## Nb3W4Mo4, (100)-oriented slab, thickness: approx. 14 Å, indexing: ordered cell, substitution: Co for outermost W
HISS results
remark: doubtful
WF: 4.46 eV

## Ba2Pt6SiAs(11-20) surface in R-3m, 10.0 Å thick
HSE06 results
WF: 4.25 eV

## RhPt4(110) surface in I4/m, 8.7 Å thick
LDA results
WF: 5.58 eV

## LaZnAl(110) surface in C2/m, 3.9 Å thick
PBEsol results
WF: 3.36 eV